DFT results

Formula & Space group & Theory & Result \\
\hline
orthorhombic HfSiC$_{2}$ & Pmm2 & DFT (PBE) & DOS near E$_{F}$ (about ±0.2 eV) 0.366 states/eV per atom \\
hexagonal CdSb & P6$_{3}$mc & r2SCAN meta-GGA & DOS near E$_{F}$ (about ±0.2 eV) 0.497 states/eV per atom; mean Fermi speed 7.360 10⁵ m/s \\
tetragonal Hf$_{2}$GeSiO$_{8}$ & I$\bar{4}$m2 & PET-OMat-S (machine-learned potential) & volume 11 Å3/atom \\
trigonal PbGe$_{5}$C$_{2}$ & P3m1 & rev-vdW-DF2 & DOS near E$_{F}$ (about ±0.2 eV) 0.374 states/eV per atom \\